Calculated properties

RhPd5 (space group P4/mmm) / DFT-r2SCAN / density of electronic states g(E) within roughly 0.2 eV on either side of the Fermi level: 1.879 states/eV per atom
Mg3Y4Ru2 (space group P2/m) / AM05 / density of electronic states g(E) within roughly 0.2 eV on either side of the Fermi level: 0.797 states/eV per atom
CuZnBi (space group Cmcm), sheet, 2 layers / PBEsol+D3(BJ) / density of electronic states g(E) within roughly 0.2 eV on either side of the Fermi level: 0.263 states/eV per atom
Pd<sub>8</sub>CuSi<sub>2</sub> (space group No. 71), (001)-oriented surface, 17.1 Å thin film / DFT-r2SCAN / density of electronic states g(E) within roughly 0.2 eV on either side of the Fermi level: 0.401 states/eV per atom
SrPdP (space group No. 109), (100)-oriented surface, 10.5 Å thin film / BLYP / density of electronic states g(E) within roughly 0.2 eV on either side of the Fermi level: 0.569 states/eV per atom
GdAg<sub>2</sub> (space group No. 139), (001)-oriented surface, 13.9 Å thin film / DFT-r2SCAN / density of electronic states g(E) within roughly 0.2 eV on either side of the Fermi level: 0.563 states/eV per atom / spin polarisation near the Fermi level: 40.31 % / largest atomic spin magnetic moment: 7.247 Bohr magnetons
V<sub>2</sub>ZnN (space group No. 194), (10-10)-oriented surface, 12.4 Å thin film / r2SCAN+rVV10 / density of electronic states g(E) within roughly 0.2 eV on either side of the Fermi level: 0.590 states/eV per atom
Sc<sub>2</sub>S (space group No. 194) / HSEsol / density of electronic states g(E) within roughly 0.2 eV on either side of the Fermi level: 1.229 states/eV per atom